First-principles data

* Si (Fd-3m) with V on 1.56% of the Si sites (7.7×10²⁰ cm⁻³), periodic array of neutral dopants, at the undoped r2SCAN lattice, no spin-orbit coupling: TASK on r2SCAN geometries (remark: not checked against measurements; its carriers are neither clearly free nor bound; the valence band edge is ill-defined) mean energy of the majority-spin V d level in the conduction band above the valence band edge 1.39 eV, bottom of the majority-spin V d level in the conduction band, above the valence band edge 1.10 eV, top of the vanadium d level, majority spin, in the conduction band, above the valence band edge 1.92 eV, filling of the majority-spin vanadium d level in the conduction band 0.0 %, V site-projected fraction of the majority-channel V d-like CB states 50 %
* V-doped 3C-SiC (F-43m) with 3.12% of the Si sites substituted (1.5×10²¹ cm⁻³), periodic array of neutral dopants, at the undoped r2SCAN lattice, site symmetry -42m, no spin-orbit coupling: TASK on r2SCAN geometries (remark: not checked against measurements; another form is close in energy, and other methods may prefer it) mean energy of the majority-spin V d level in the conduction band above the valence band edge 3.24 eV, bottom of the majority-spin V d level in the conduction band, above the valence band edge 2.52 eV, top of the vanadium d level, majority spin, in the conduction band, above the valence band edge 4.38 eV, filling of the majority-spin vanadium d level in the conduction band 0.0 %, V site-projected fraction of the majority-channel V d-like CB states 50 %
* SiGe (F-43m) with V on 3.12% of the Si sites (7.3×10²⁰ cm⁻³), ordered alloy, periodic array of neutral dopants, at the undoped r2SCAN lattice, no spin-orbit coupling: TASK on r2SCAN geometries (remark: not checked against measurements) mean energy of the majority-spin V d level in the conduction band above the valence band edge 1.34 eV, bottom of the majority-spin V d level in the conduction band, above the valence band edge 1.06 eV, top of the vanadium d level, majority spin, in the conduction band, above the valence band edge 1.73 eV, filling of the majority-spin vanadium d level in the conduction band 0.0 %, V site-projected fraction of the majority-channel V d-like CB states 54 %